- Sc6Nb3C8 (P-1): r2SCAN rigidity modulus 136 GPa, Young's modulus 325 GPa
- Cd16TeS15 (Im-3m): r2SCAN+rVV10 atomic volume 20.5 Å³ per atom